DFT results

crystal, space group, case, functional, "⟨Γ/ω⟩ (phonon BTE, r2SCAN, 300 K) [%]"
Na2LiAlCl6, P2_1/c, temperature: 300, Boltzmann equation in r2SCAN, 11.7